Computed values

A C atom (in C12H34HfN4; bonded to 3 H and C; one of 4 alike) of reacted Hf(NEtMe)4 (turned into C12H34HfN4 (with H2 from the slab, on O)) on hydroxylated α-cristobalite SiO2(101) (single silanols, 4.9 OH/nm²) (adsorption density 0.61 nm⁻²) was studied in HSE06 ΔSCF on r2SCAN+rVV10 geometries (remark: its lab check passed, but had no case like this; other products may be lower), where its C 1s binding energy (referenced to the vacuum level of the adsorbate-free surface, calibrated to one measured line) equals 291.13 eV.
Within PBEsol ΔSCF on r2SCAN+rVV10 geometries, a C atom (bonded to H, O and 2 C) of intact adsorbed AlMe2(OiPr) on bare Ru(0001) surface (adsorption density 0.99 nm⁻²) (remark: its lab check passed, but had no case like this; at best metastable, as a reacted form is lower) is found to have a C 1s core-level binding energy (CLBE, Fermi-level reference, aligned to one measured peak) of 286.06 eV.